First-principles data

Within PET-OMAD-S (machine-learned potential), AlInAs2 (P3m1) (under uniaxial strain of +3.6% in the [0001] direction) is found to have a volume of 26.0 Å³/atom.